crystal	symmetry	case	measured	functional	calculated band-gap energy [eV]
CoAg	P-6m2	-	-	revTPSS	0.00
Sn2GeSi3N8	No. 6	+1% (001) biaxial strain, out-of-plane dimension fixed	-	HSE06@PBE	3.25
hafnium oxide	-	two-dimensional (2D) nanosheet	-	r2SCAN	5.42
2H-aluminum nitride	-	(10-10) plane strained biaxially by +0.5%	unstrained AlN (wurtzite, P63mc): band gap = 6.2 eV (298 K)	MS2	4.37